Simulation summary

LAK on r2SCAN geometries gives an O atom (bonded to 2 In and 1 Ga at 1.92 to 2.12 Å) in amorphous InGaZnO4 quenched at 270 K/ps (defect-free, quenched sample 7) (remark: such values missed their lab check; a learned potential made the glass) a ¹⁷O quadrupole coupling C_Q (eQV_zz/h) of -3.59 MHz.